| Formula | Symmetry | System | Method | Remark | Result |
|---|---|---|---|---|---|
| Au | Fm-3m | jump of one solute Ta atom into a neighboring Au vacancy, 2.92 Å jump with fractional vector 0, 0.5, 0.5 | r2SCAN + a wind-force scattering model | this method missed its lab check; may depend on the cell's size | electron-wind parameter K = ρZ_wind for I ∥ jump vector, counted negative when the wind drives the atom along the electron flow -691 μΩ·cm |
| clean ruthenium (0001) surface | - | MoCl5 adsorbed on a full inhibitor layer of butanal (bound by butanal → C4H7O* + ½ H2; 3.8 per nm²), 1.57 nm² surface unit cell | rev-vdW-DF2//r2SCAN+rVV10 | not checked against measurements; it binds more strongly between the inhibitors; the adsorbed precursor is ionized, so this holds only at about one per cell | molecular adsorption energy (negative if bound) -1.14 eV |
| amorphous In-Ga-O with In:Ga = 3:1 | - | In atom (bonded to 6 O; 2.99 Å from the defect) at an O vacancy holding two H (charge 0; as two H on metals; the missing O was bonded to 3 In; nearest metals In at 1.9 Å, In at 2.1 Å, In at 2.1 Å, In at 3.7 Å and In at 3.7 Å) | HSE06 on r2SCAN geometries | such values missed their lab check, which had only other elements; a learned potential made the glass | ¹¹⁵In C_Q 193 MHz |
| gaseous CaI | - | name: calcium monoiodide | ωB97X-D3(BJ) | - | distance between Ca and I 2.746 Å |
| β-Si3N4(0001) with mixed OH/NH termination (6.0 and 6.0 groups per nm², respectively) | - | reaction O-H* + Hf(MeCp)2Me2 → O-Hf(MeCp)2Me* + CH4 (Hf(MeCp)2Me2 = dimethylbis(methylcyclopentadienyl)hafnium), 1.50 nm² periodic slab, gas held at 10 Pa | transition-state theory on HSE06-D3(BJ)//r2SCAN+rVV10 | r2SCAN+rVV10 missed its lab check on sticking probabilities; the slab has a lower form | base-10 logarithm of the per-site net rate in s⁻¹ at 150 °C, assuming no competing reactions 2.0; base-10 logarithm of the per-site net rate in s⁻¹ at 250 °C, assuming no competing reactions 1.3; base-10 logarithm of the per-site net rate in s⁻¹ at 350 °C, assuming no competing reactions 0.8; base-10 logarithm of the per-site net rate in s⁻¹ at 450 °C, assuming no competing reactions 0.5 |
| clean GaN(11-20) | - | reaction In (adatom) + Ga (top layer) → In (top layer) + Ga (adatom) (an adatom's exchange into the top layer), 1.14 nm² cell | r2SCAN+rVV10 | its electronic state is in doubt | zero-point correction to the activation barrier -0.04 eV |
| zircon (ZrSiO4) | - | Sb_{Zr} defect | HSE | - | nearest-neighbour distance dNN of Sb (neighbour: O), charge +1 2.06 Å; Sb off-site displacement, q = +1 0.00 Å; nearest-neighbour distance dNN of Sb (neighbour: O), charge -1 2.25 Å; Sb off-site displacement, q = -1 0.00 Å |
| the gas-phase dissociative ionization e⁻ + SiCl2I → SiCl2 + I⁺ + 2 e⁻ | - | - | CCSD(T)//ωB97X-D3(BJ) | not checked against measurements | Eth (thermochemical, 0 K) 11.55 eV |
| substitutional Cl on Si sites at the CoSi(001)/TiN(111) interface (B20 CoSi, Ti-terminated TiN) | - | solute coverage 1 atom per 1.15 nm², 6:15 coincidence cell, 0° rotation, TiN strained 1.5% and -2.4% | r²SCAN | not checked against measurements; an idealized interface, with no sites tried inside the TiN; may not be fully relaxed; the host has moments that may be an artifact; the interface was relaxed in a higher electronic state | ΔE_seg for the lowest-energy segregation site, bulk CoSi substitutional reference (negative = attractive) -2.75 eV |
| reaction Ir(acac)2* → Ir(acac)* + acac* on Al/Ir-terminated IrAl(110) | - | acac: acetylacetonate | harmonic transition-state theory on RPBE//rev-vdW-DF2 | DFT didn't follow the whole path | log₁₀ of the forward rate constant kf (s⁻¹) at 200 °C -0.3; log₁₀ of the forward rate constant kf (s⁻¹) at 300 °C 2.3; log₁₀ of the forward rate constant kf (s⁻¹) at 400 °C 4.1; log10(k_rev/s⁻¹) at 300 °C, per site at unit coverages -1.9 |
| amorphous Ga-Zn-O with Ga:Zn = 1:1 | - | O atom (bonded to 1 Ga and 3 Zn; 3.09 Å from the defect) at an O vacancy (charge 0; the missing O was bonded to 1 Ga and 3 Zn; nearest metals Zn at 1.5 Å, Ga at 1.7 Å, Zn at 1.8 Å, Zn at 2.5 Å and Ga at 3.3 Å) | LAK on r2SCAN geometries | such values missed their lab check; a learned potential made the glass | ¹⁷O quadrupolar coupling constant C_Q -2.33 MHz |
| diamond cubic Si | Fd-3m | B_{Si}–Al_{Si} pair, charge -1, spin 1/2, about C3v symmetry, nucleus: Si with 4 Si at 2.36 to 2.37 Å, 6.11 Å from the atom with the most spin, mean of 3 alike | DD-PBE0 on HSE06 geometries | probably depends on the cell's size | Voronoi atomic spin population ρ 0.016 electrons |
| Mo(CH2CHCH2)Cp adsorbed on Mo(110) | - | - | RPBE//rev-vdW-DF2 | the same calculation in rev-vdW-DF2 missed its lab check | ΔEf (vs. Mo(s), CH4(g), H2(g)) 8.80 eV |
| amorphous oxide with a metal composition of In:Ga:Zn = 4:2:3 | - | Zn atom (bonded to 4 O; 3.47 Å from the defect) at an O vacancy holding one H (charge -1; as H on metal; the missing O was bonded to 1 In, 1 Ga and 2 Zn; nearest metals Ga at 1.7 Å, Zn at 2.1 Å, In at 2.5 Å, Zn at 2.9 Å and Zn at 3.5 Å) | r²SCAN | such values missed their lab check; a learned potential made the glass; it may ionize in a larger cell; metals trap two of the electrons, and in HSE06 such forms are almost never as stable as charge +1; the sign means little, as η is near 1 | C_Q (e²qQ/h) of ⁶⁷Zn 5.0 MHz; EFG asymmetry parameter η 0.93 |
| dissociative electron attachment to gas-phase WH2 yielding WH⁻ + H | - | - | B2GP-PLYP-D3(BJ)//ωB97X-D3(BJ) | not checked against measurements; spin-contaminated | Eth (thermochemical, 0 K) 1.99 eV |
| amorphous oxide with a metal composition of In:Ga:Zn = 2:1:2 | - | In atom (bonded to 6 O; 2.70 Å from the defect) at an O vacancy (charge +2; the missing O was bonded to 3 In and 1 Zn; nearest metals In at 2.1 Å, Zn at 2.1 Å, In at 2.3 Å, In at 2.7 Å and In at 3.3 Å) | r²SCAN | not checked against measurements; a learned potential made the glass; without the cell's charged background, about 0.2 eV higher per unit of positive charge; with the core hole its sign may differ | In 1s binding energy shift in the initial-state approximation, relative to the In mean in the pristine film 0.57 eV; In 1s BE shift (initial state only, same atom, defective minus pristine) 0.22 eV |
| near-interfacial V_O in model 2 of an amorphous SiO2/InGaZnO4 bilayer, both layers amorphous | - | 0.4 Å into the amorphous SiO2 from interface 1, total charge +1, reaction: H in the O vacancy → the vacancy + H on a nearby anion | HISS | one path at one site in one model; an end point may not be fully relaxed; may include a change elsewhere in the stack; the products have a lower arrangement; not checked against measurements | EFS − EIS 2.44 eV |
| the gas-phase dissociation SiMe3(acac)⁻ → SiMe2(acac) + CH3⁻ | - | acac: acetylacetonato | ωB97M-V//ωB97X-D3(BJ) | not checked against measurements | dissociation energy at 0 K 2.09 eV |
| oxygen-vacancy–fluorine complex near the interface of an amorphous Al2O3 film on amorphous InGaZn4O7 | - | within non-crystalline InGaZn4O7, 2.2 Å from interface no. 1 | HSE | one site in one model; shallow levels aren't counted | stable charge state q for any EF in the a-InGaZn4O7 gap 1 e |
| gas-phase dissociation Nb(NtBu)(OH)2 → Nb(OH)2 + NtBu | - | - | r2SCAN-D4//ωB97X-D3(BJ) | not checked against measurements | bond dissociation energy at 0 K 5.07 eV |
| splitting of CCHCO* into co-products CHC* and CO* on the (111) face of rhodium | - | - | harmonic transition-state theory on r2SCAN+rVV10//rev-vdW-DF2 | the same calculation in rev-vdW-DF2 missed its lab check on barriers; the slab's lower magnetic state isn't used | log₁₀ of the forward rate constant kf (s⁻¹) at 200 °C 7.1; log₁₀ of the forward rate constant kf (s⁻¹) at 300 °C 8.4; log₁₀ of the forward rate constant kf (s⁻¹) at 400 °C 9.3; log10(k_rev/s⁻¹) at 300 °C, per site at unit coverages 1.0 |
| H-decorated Si dangling-bond defect (two Si-Si back bonds, one Si-O back bond) close to the Si(001)-SiO2 interface | - | d_int = 1.3 Å (in Si, from interface #1) | r²SCAN | one site in one model; this method missed its lab check | Si-H bond length, charge state 0 1.487 Å; harmonic Si-H stretch wavenumber, charge state 0 2183 cm⁻¹; anharmonic Si-H stretch wavenumber, charge state 0 2114 cm⁻¹; harmonic ν(Si-D) at q = 0 1571 cm⁻¹; anharmonic Si–D stretching-mode wavenumber (q = 0) 1535 cm⁻¹ |
| V_O near an interface of HfO2/SiO2/Si(001) | - | Hf-coordinated site (CN = 3) in a-HfO2, d = 1.6 Å from interface 2, the first SiO2/HfO2 junction | HSE | one site in one model; the defect moves or rebonds away from this site | net spin magnetic moment in charge state +2 0.00 μB; closest Hf–Hf distance across the vacancy at charge +2 3.34 Å |
| aqueous cleavage of the B-O bond of B(OH)2-OSi(OH)3 (a cluster model of borosilicate glass) by water (helped by H2PO4⁻) | - | 3 additional explicit H₂O, etchant at 1 mol L⁻¹, associative reaction path | ωB97M-V/C-PCM//B3LYP-D4 | this method missed its lab check | free energy of the product complex with respect to the isolated reactants at 25 °C -0.9 kJ/mol |